DFT results

r²SCAN+D3(BJ) gives a neutral Bi vacancy in tetragonal BiOBr [P4/nmm] (24-atom cell) an average outward relaxation of the first-neighbor shell around the defect of 0.244 Å and a largest displacement of a host atom of 0.246 Å.
DFT (r2SCAN) gives a neutral V<sub>La</sub> center in tetragonal La<sub>2</sub>Ag<sub>3</sub>GaAl<sub>4</sub> [P-4m2] (30-atom cell) an average outward relaxation of the first-neighbor shell around the defect of -0.005 Å and a largest displacement of a host atom of 0.071 Å.
DFT (r2SCAN) gives a neutral V<sub>Si</sub> center (site 2 of 7) in rhombohedral GeSi<sub>7</sub>C<sub>2</sub> [R3m] (30-atom cell) an average outward relaxation of the first-neighbor shell around the defect of -0.393 Å and a largest displacement of a host atom of 0.479 Å.
DFT (r2SCAN) predicts that a neutral V<sub>Nb</sub> center (site 2 of 2) in hexagonal Nb<sub>4</sub>AlGeC<sub>2</sub> [P-6m2] (32-atom cell) has an average outward relaxation of the first-neighbor shell around the defect of 0.008 Å and a largest displacement of a host atom of 0.130 Å.
DFT (r2SCAN) predicts that a neutral V<sub>P</sub> center in orthorhombic Cs<sub>2</sub>GeP<sub>2</sub> [Ibam] (30-atom cell) has an average outward relaxation of the first-neighbor shell around the defect of -0.050 Å and a largest displacement of a host atom of 0.272 Å.
DFT (r2SCAN) predicts that a neutral Zr<sub>Ni</sub> center (10-fold site) in tetragonal ZrNi<sub>12</sub> [I4/mmm] (26-atom cell) has an average outward relaxation of the first-neighbor shell around the defect of 0.098 Å and a largest displacement of a host atom of 0.179 Å.
DFT (r2SCAN) gives a neutral V<sub>Sr</sub> center (site 1 of 2) in trigonal LiSr<sub>3</sub>Ru<sub>2</sub>O<sub>9</sub> [P-3] (45-atom cell) an average outward relaxation of the first-neighbor shell around the defect of 0.036 Å and a largest displacement of a host atom of 0.098 Å.
DFT (r2SCAN) gives a neutral Sr<sub>Ca</sub> center in rhombohedral SrCa<sub>2</sub>TeO<sub>6</sub> [R-3] (40-atom cell) an average outward relaxation of the first-neighbor shell around the defect of 0.086 Å and a largest displacement of a host atom of 0.170 Å.
DFT (r2SCAN) gives a neutral Cd vacancy in Cd4Al6O12Te [I-43m] (46-atom cell) an average outward relaxation of the first-neighbor shell around the defect of 0.116 Å and a largest displacement of a host atom of 0.162 Å.
DFT (PBEsol) gives a neutral V<sub>Cu</sub> center in tetragonal Ir<sub>4</sub>NiCuGa<sub>2</sub> [P4/mmm] (32-atom cell) an average outward relaxation of the first-neighbor shell around the defect of -0.014 Å and a largest displacement of a host atom of 0.034 Å.
r²SCAN+D3(BJ) gives a neutral V<sub>Se</sub> center (site 1 of 5) in trigonal In<sub>7</sub>GaTe<sub>3</sub>Se<sub>5</sub> [P3m1] (48-atom cell) an average outward relaxation of the first-neighbor shell around the defect of -0.393 Å and a largest displacement of a host atom of 0.393 Å.
DFT (r2SCAN) predicts that a neutral Mg vacancy in Mg3Ag3Sn [P63/m] (28-atom cell) has an average outward relaxation of the first-neighbor shell around the defect of -0.055 Å and a largest displacement of a host atom of 0.237 Å.
DFT (r2SCAN) gives a neutral V<sub>Mg</sub> center in tetragonal BaMg<sub>2</sub>Au<sub>2</sub> [I4/mmm] (25-atom cell) an average outward relaxation of the first-neighbor shell around the defect of 0.020 Å and a largest displacement of a host atom of 0.156 Å.
r²SCAN+D3(BJ) gives a neutral Pt<sub>Hf</sub> center (next to 6 S) in trigonal Hf<sub>2</sub>PtS<sub>4</sub>Se<sub>2</sub> [P3m1] (36-atom cell) an average outward relaxation of the first-neighbor shell around the defect of -0.098 Å and a largest displacement of a host atom of 0.108 Å.
r²SCAN+D3(BJ) predicts that a neutral selenium monovacancy (next to 3 Mo) in ReMo₃S₄Se₄ [Pmm2, no. 25] (24 atoms/cell) has an average outward relaxation of the first-neighbor shell around the defect of -0.040 Å and a largest displacement of a host atom of 0.112 Å.
DFT (r2SCAN) gives a neutral V<sub>Mo</sub> center (site 5 of 7) in orthorhombic Nb<sub>3</sub>Mo<sub>13</sub> [Amm2] (32-atom cell) an average outward relaxation of the first-neighbor shell around the defect of -0.030 Å and a largest displacement of a host atom of 0.113 Å.
DFT (PBEsol) predicts that a neutral V<sub>S</sub> center (site 6 of 8) in trigonal Cd<sub>3</sub>Hg<sub>2</sub>Zn<sub>3</sub>S<sub>8</sub> [P3m1] (48-atom cell) has an average outward relaxation of the first-neighbor shell around the defect of 0.030 Å and a largest displacement of a host atom of 0.730 Å.
hybrid DFT (HSE06) gives a neutral Te<sub>Cd</sub> center (site 2 of 4) in monoclinic Cd<sub>4</sub>Zn<sub>4</sub>Se<sub>7</sub>Te [Pm] (32-atom cell) an average outward relaxation of the first-neighbor shell around the defect of 0.136 Å and a largest displacement of a host atom of 0.352 Å.
DFT (r2SCAN) predicts that a neutral V<sub>Hf</sub> center (13-fold site) in hexagonal Hf<sub>6</sub>RuAl<sub>2</sub> [P-62m] (27-atom cell) has an average outward relaxation of the first-neighbor shell around the defect of -0.002 Å and a largest displacement of a host atom of 0.104 Å.
DFT (r2SCAN) predicts that a neutral Br-on-I antisite in Cu2HgBr3I [P1] (35-atom cell) has an average outward relaxation of the first-neighbor shell around the defect of -0.040 Å and a largest displacement of a host atom of 0.083 Å.
DFT (r2SCAN) predicts that a neutral V<sub>Cu</sub> center (site 3 of 5) in tetragonal Ti<sub>6</sub>RuCu<sub>5</sub> [P4mm] (48-atom cell) has an average outward relaxation of the first-neighbor shell around the defect of -0.041 Å and a largest displacement of a host atom of 0.090 Å.
DFT (r2SCAN) predicts that a neutral V<sub>Ag</sub> center (11-fold site) in tetragonal SrMgAg<sub>5</sub> [I-4m2] (28-atom cell) has an average outward relaxation of the first-neighbor shell around the defect of -0.007 Å and a largest displacement of a host atom of 0.218 Å.
DFT (r2SCAN) predicts that a neutral La<sub>In</sub> center in tetragonal La<sub>2</sub>InSi<sub>2</sub> [P4/mbm] (30-atom cell) has an average outward relaxation of the first-neighbor shell around the defect of -0.047 Å and a largest displacement of a host atom of 0.182 Å.
DFT (r2SCAN) predicts that a neutral V<sub>Pt</sub> center in orthorhombic Sc<sub>4</sub>PtAu<sub>3</sub> [Pmmm] (32-atom cell) has an average outward relaxation of the first-neighbor shell around the defect of -0.001 Å and a largest displacement of a host atom of 0.220 Å.